Computed values

## BaInBO3F2 (space group P-62c, #190)
PBE+D3(BJ) results
calculated band gap: 3.54 eV

## Mo2Se3Te (space group P3m1), -2.4% biaxial strain in the (0001) plane
SevenNet-0+D3(BJ) (machine-learned potential) results
total energy per atom referenced to zero strain: 15.80 meV atom⁻¹
mean in-plane normal stress in the tension-positive convention: -5.152 GPa

## ordered Ga0.2Al0.8P0.2As0.8 (space group R3m, #160), biaxially strained by -1% in the (0001) plane
PBE results
relative change in the (0001) interplanar spacing: 0.486 %

## ZrSe2, sheet, +6% uniaxial strain in its plane, at right angles to a shortest lattice vector, other dimensions held
PBEsol results
total energy per atom referenced to zero strain: 28.23 meV atom⁻¹
2D uniaxial stress σ (positive in tension): 3.562 N/m

## WSiC2 (space group P63mc)
PBEsol results
cell volume per atom: 11.5 Å^3/atom

## ordered Ti0.5Zr0.5C (space group P4/mmm, #123)
LDA results
ΔHf: -0.83 eV atom⁻¹

## Lu2Ni2In (space group P4/mbm, #127)
SevenNet-0 (machine-learned potential) results
cell volume per atom: 19.0 Å^3/atom

## Ta2Co3P (space group P63/mmc, #194)
PBE results
ΔHf: -0.51 eV atom⁻¹

## HfMoSe4 (space group P-3m1), +0.75% biaxial strain in the (0001) plane
rev-vdW-DF2 results
density of states N(E) averaged over approximately EF ± 0.4 eV: 0.177 states/eV per atom

## ordered W0.5Mo0.5SSe (space group P-6m2, #187)
optB88-vdW results
harmonic average of the effective mass of holes over crystal directions: 0.823 m_0

## ordered Ti0.5Hf0.5SeTe (space group Pm, #6)
optB88-vdW results
remark: doubtful
density of states N(E) averaged over approximately EF ± 0.2 eV: 0.258 states/eV per atom

## Mg2HgS2Se (space group P3m1, #156), fixed Cd2HgS2Se cell
HSE03 results
calculated band gap: 1.27 eV

## CoSb2 (space group Pnnm), -1% uniaxial strain along [010]
PBEsol results
unit-cell parameter a: 5.559 Å
lattice constant b: 6.265 Å
length of lattice vector c: 3.352 Å
ρ_calc: 8.605 g/cm3
mean nearest-neighbour (NN) spacing: 2.501 Å
d_min(Co–first shell): 2.501 Å
measured: unstrained CoSb2 (P21/c): density 8.34 g/cm³ (300 K)

## MgMnO2 (space group Cm, #8)
PBE results
remark: not the ground state
cell volume per atom: 11.2 Å^3/atom

## Si8C7Ge (space group Pm), +1% biaxial strain in the (100) plane
PET-OMat-S (machine-learned potential) results
cell volume per atom: 11.7 Å^3/atom

## CoNiSi2 (space group Pmn21, #31), biaxially strained by +1% in the (001) plane
GFN1-xTB (tight binding) results
total energy per atom referenced to zero strain: 1.985 meV atom⁻¹
mean in-plane normal stress in the tension-positive convention: 1.937 GPa